Simulation summary

a-HfO2 with a crystalline HfNbN2 overlayer, with 2 O/nm² at the interface by r2SCAN (remark: a learned potential made the glass) → metal work function after separation from the dielectric 4.972 eV, unrelaxed W_ad 4.302 J m-2
F-43m aluminum phosphide (110) deposited on Pbcn calcium metaniobate (010) by r2SCAN+rVV10 with HSE06 band edges → valence-band edge of AlP above that of CaNb2O6 3.68 eV, conduction-band edge of AlP above that of CaNb2O6 0.66 eV
Ru(0001) on Sr-ended SrHfO3(010) (orthorhombic perovskite structure) by r2SCAN+rVV10 → separation between the metal and substrate slabs 2.36 Å
Re(0001) on BaO-ended BaZrO3(001) (cubic perovskite structure) by r2SCAN+rVV10 (remark: the interface didn't stay intact; this method failed a lab check: a work of adhesion's change between two substrates) → separation work 0.93 J m-2, work of adhesion W_ad (at most 2γ_metal) 0.93 J m-2, θ_c 135 °